First-principles data

Q: What does HSE06 on r2SCAN geometries give for hafnium oxide (P2$_{1}$/c) (baddeleyite structure, axes a < b < c, β = 100°, in biaxial tension in (100), equal strains in the plane, free along its normal) (remark: not checked against measurements; the functionals may not fail in the same way)?
A: The ideal biaxial tensile strength (estimated at the r2SCAN strain of maximum stress) is 13.6 GPa.

Task: estimate the RPBE result for tungsten (Im$\bar{3}$m) (in biaxial tension in (110), equal strains in the plane, free along its normal) (remark: not checked against measurements; in r2SCAN an instability sets in before the peak).
Answer: biaxial σ$_{ideal}$ (true stress, first peak) 27.5 GPa and in-plane equibiaxial strain ΔL/L$_{0}$ at the stress peak 10.8 %

Q: What does RPBE give for carbon (Fd$\bar{3}$m) (in biaxial tension in (110), equal strains in the plane, free along its normal) (remark: not checked against measurements)?
A: The biaxial σ$_{ideal}$ (true stress, first peak) is 85.0 GPa and the in-plane equibiaxial strain ΔL/L$_{0}$ at the stress peak is 16 %.

Task: estimate the r2SCAN result for tungsten disilicide (I4/mmm) (C11b structure, in biaxial tension in (100), equal strains in the plane, free along its normal) (remark: not checked against measurements; in r2SCAN an instability sets in before the peak).
Answer: biaxial σ$_{ideal}$ (true stress, first peak) 32.8 GPa, in-plane equibiaxial strain ΔL/L$_{0}$ at the stress peak 11.4 % and ratio of theoretical strength to biaxial modulus (σ$_{th}$/M) 0.058